Task: estimate the vdW-DF2 result for SiF4 adsorbed on bare Mo(110) (coverage 0.89 per nm², intact) (remark: at best metastable, as a reacted form is lower in r2SCAN+rVV10).
Answer: shortest adsorbate–surface F–Mo distance 2.25 Å